Simulation summary

According to G0W0@r2SCAN, yttrium orthoaluminate (No. 167) has a smallest direct energy gap from single-shot GW with r²SCAN orbitals and eigenvalues of 7.74 eV and a ΔE_g (direct minus fundamental, G0W0 from r²SCAN) of 0.04 eV. At the G0W0@r2SCAN level, Nd2GaAlO6 (P21/c) (remark: 4f levels left out) shows a smallest direct energy gap from single-shot GW with r²SCAN orbitals and eigenvalues of 6.97 eV and a ΔE_g (direct minus fundamental, G0W0 from r²SCAN) of 0.09 eV. At the G0W0@r2SCAN level, Be₂ZnO₃ (No. 9) shows a smallest direct energy gap from single-shot GW with r²SCAN orbitals and eigenvalues of 6.59 eV and a ΔE_g (direct minus fundamental, G0W0 from r²SCAN) of 0.00 eV. At the G0W0@r2SCAN level, 1T-Sc₂CCl₂ (No. 164) shows a smallest direct energy gap from single-shot GW with r²SCAN orbitals and eigenvalues of 2.28 eV and a ΔE_g (direct minus fundamental, G0W0 from r²SCAN) of 0.27 eV. At the G0W0@r2SCAN level, Ca2OsH6 (Fm-3m) (start: r²SCAN) shows a smallest direct energy gap from single-shot GW with r²SCAN orbitals and eigenvalues of 4.50 eV and a ΔE_g (direct minus fundamental, G0W0 from r²SCAN) of 0.02 eV. According to G0W0@r2SCAN, cubic scandium fluoride has a smallest direct energy gap from single-shot GW with r²SCAN orbitals and eigenvalues of 12.21 eV and a ΔE_g (direct minus fundamental, G0W0 from r²SCAN) of 0.52 eV. According to G0W0@r2SCAN, Na₂Y(CO₃)₂(OH) (No. 15) has a smallest direct energy gap from single-shot GW with r²SCAN orbitals and eigenvalues of 8.53 eV and a ΔE_g (direct minus fundamental, G0W0 from r²SCAN) of 0.06 eV. At the G0W0@r2SCAN level, lithium tungstate (No. 122) shows a smallest direct energy gap from single-shot GW with r²SCAN orbitals and eigenvalues of 7.96 eV and a ΔE_g (direct minus fundamental, G0W0 from r²SCAN) of 0.02 eV.